DFT results

When the reaction O-Hf(C5H5)(NMe2)(OH)* + H2O → O-Hf(C5H5)(OH)2* + HNMe2 (co-reactant's ligand exchange; following O-H* + HfCp(NMe2)3 → O-Hf(C5H5)(NMe2)2* + HNMe2 and then O-Hf(C5H5)(NMe2)2* + H2O → O-Hf(C5H5)(NMe2)(OH)* + HNMe2; the grafted Hf is bonded to one O of the surface) on α-cristobalite SiO2(101) with 4.9 single silanols per nm² (1.63 nm² cell) is calculated with transition-state theory on ωB97M-V//r2SCAN+rVV10 (remark: r2SCAN+rVV10 missed its lab check on barriers), the log10 k_ads→TS (k in s⁻¹) at 300 °C is 9.3 and the log10 k_ads→TS (k in s⁻¹) at 400 °C is 9.5.
We ran PBEsol (partly with r2SCAN force constants) + T-matrix and Boltzmann transport on interstitial F (F_i) in 4H-silicon carbide (space group P63mc) (4H polytype, charge -1, no free-carrier scattering, 1e20 defects/cm³, averaged over directions) (remark: the same calculation in r2SCAN missed its lab check on dopants that give free carriers; the defect's scattering is probably a little low; from a small supercell, whose images affect the defect strongly) and found that its lattice thermal conductivity κ_L at 200 K is 523 W/mK, its lattice thermal conductivity κ_L at 400 K is 201 W/mK and its lattice thermal conductivity κ_L at 600 K is 127 W/mK.
We ran PBEsol ΔSCF on r2SCAN+rVV10 geometries on a Hf atom (bonded to 4 Cl, and to Co and 2 Si of the surface) of intact adsorbed HfCl4 on pristine CoSi2(111) terminated by a complete Si–Co–Si triple layer (coverage 0.91 per nm²) (remark: its lab check passed, but had no case like this; its calibration, in a metal, may not carry over; at best metastable, as a reacted form is lower; less sure for a transition metal in a compound) and found that its Hf 4f7/2 core-level binding energy relative to E_F (calibrated against one experimental peak) is 15.80 eV.
When an O atom (bonded to 4 In; 3.36 Å from the defect) at interstitial H (charge +1; as a hydroxyl; nearest metals Zn at 2.3 Å, In at 2.6 Å, In at 2.7 Å, In at 2.7 Å and Zn at 3.0 Å) in amorphous InGaZnO_x (In/Ga/Zn molar ratio 5/1/3) is calculated with DFT (r2SCAN) (remark: not checked against measurements; a learned potential made the glass; without the cell's charged background, about 0.2 eV higher per unit of positive charge; with the core hole its sign may differ), the initial-state O 1s core-level binding energy shift relative to the O average in the defect-free film is 0.06 eV and the initial-state O 1s core-level binding energy shift relative to the same atom in the defect-free structure is 0.23 eV.